near-interface Si dangling bond (back bonds: 2 Si, 1 O) in a HfO2/SiO2/Si(001) stack, 0.6 Å into the Si from interface 1, the upper (001) face of Si against SiO2, total charge +1, reaction: Si-H + H in a bond of the channel → bare Si + H2 | DFT-r2SCAN (remark: one path at one site in one model; the same calculation in HSE06 missed its lab check) | backward barrier: 0.71 eV
Si(111) with one H bonded to every outermost Si atom, etch step (*Si)3SiF + HF(g) + NH3(g) → (*Si)2SiF2 + *SiH + NH3(g) (HF breaking the Si-Si back bond, with NH3 as the proton's relay), in-plane supercell area: 1.15 nm2 | HSE06-D3(BJ)//r2SCAN+rVV10 (remark: r2SCAN+rVV10 missed its lab check on barriers; a higher saddle may lie on the way; the saddle covers only a later part of the step; the saddle covers only part of the step) | ETS − E_products(ads): 1.45 eV
NH2/H-terminated AlN(10-10) (one NH2 per surface Al, one H per surface N), etch step *Al + *NH2 + HF(g) → *Al-F + NH3(g) (HF turning NH2 into NH3), lateral cell size: 0.93 nm² | r2SCAN+rVV10 (remark: not checked against measurements; a higher saddle may lie on the way; the saddle covers only a later part of the step; the saddle covers only part of the step) | transition-state energy relative to the adsorbed products: 1.34 eV
hydroxylated α-cristobalite SiO2(101) (4.9 OH/nm², single silanols), etch step (*O)SnF3 + HF(g) + H2O(g) → *OH + H2O(g) + SnF4(g) (HF breaking the last Sn-O back bond, with H2O as the proton's relay; once the site has reacted with 2 HF; Sn in place of the reacting Si atom; the site also has a dative bond to *OH), lateral cell size: 1.63 nm² | HSE06-D3(BJ)//r2SCAN+rVV10 with a ωB97M-V cluster correction (remark: r2SCAN+rVV10 missed its lab check on barriers; a barrierless path may exist; a higher saddle may lie on the way; other bonds change too; the saddle covers only a later part of the step; the saddle covers only part of the step) | transition-state energy relative to the adsorbed products: 0.51 eV
threefold-coordinated Si atom (two Si neighbors, one Ge neighbor, one dangling bond) near the interface of nitrided SiO2 on Si0.75Ge0.25(110) strained to the in-plane lattice constant of Si, 0.6 Å into the Si0.75Ge0.25 from interface 1, total charge 0, reaction: Si• + H2 → Si-H + H | HISS (remark: one path at one site in one model; the released atom ends up bonded, not free; an end point may not be fully relaxed; more than one step, with one saddle converged; the path dips below its end; the same calculation in HSE06 missed its lab check) | backward barrier: 0.64 eV
anatase TiO2(001) hydroxylated to 4.7 terminal OH per nm², etch step *Ti + *OH + HF(g) + H2O(g) → *Ti-F + H2O(g) + H2O(g) (HF turning OH into H2O, with H2O as the proton's relay), in-plane supercell area: 1.28 nm2 | rev-vdW-DF2//r2SCAN+rVV10 (remark: not checked against measurements; other bonds change too) | ETS − E_products(ads): 0.45 eV | overall barrier including desorption (largest rise from any state to a later one): 1.06 eV
(100)-oriented Si0.5Ge0.5 with a 2×1 surface whose dimer atoms each carry one H, etch step (*Si)GeH3 + *Si-H → *Si + *Si + GeH4(g) (GeH4 leaving, with a neighbour's H; once the site has reacted with 2 H2), initial d(Ge-H) = 1.53, 1.53, 1.54 Å and d(Ge-Si) = 2.39 Å at the reacting Ge, 2.39 Å bond broken, cell area 1.22 nm² | r2SCAN+rVV10 (remark: this method missed its lab check on barriers; may include the relief of strain in an etched pit; one random arrangement of the alloy) | transition-state energy relative to the adsorbed products: 0.44 eV
bare c(4×4)β-reconstructed GaAs(001) surface, reaction PH2C(CH3)3(g) → PHC(CH3)3* + H* (dissociative adsorption) at the two atoms of one dimer (bare As and bare As), middle dimer of the dimer group, 1.28 nm² slab cell | HSE06-D3(BJ)//r2SCAN+rVV10 (remark: r2SCAN+rVV10 missed its lab check on barriers; other bonds change too) | reverse activation barrier Ea(rev): 0.62 eV